free-standing α-PbO₂-type (Pbcn) TiO₂(110) slab with 4 cation layers, pristine surface, indexed using lattice parameters 4.5, 5.5 and 4.9 Å; PBEsol on r²SCAN+rVV10 geometries (remark: not checked against measurements; these methods wrongly put other TiO2 phases below rutile); energy relative to the bulk rutile (P42/mnm) phase 255.5 meV per cation; energy of the crystal that it was cut from relative to the bulk rutile (P42/mnm) phase -23.0 meV per cation